Computed values

[HSE06+D3(BJ)//r2SCAN+rVV10] Nb_6 on clean GaAs(110), unreacted adsorbed state (remark: the same calculation in r2SCAN+rVV10 missed its lab check; an atom lies within the surface; a larger cell may hold a lower, longer shape; rests on an intact structure that is metastable against reacting with the surface; the flat form isn't level): energy of the heaped or upright form less the flat-lying form = -1.79 eV
[optB88-vdW//rev-vdW-DF2] C6H6* + O* → cyclo[CCHCHCHCHCH]* + OH* on the Ir(100) surface (remark: not checked against measurements): reaction energy (each species adsorbed separately) = 0.68 eV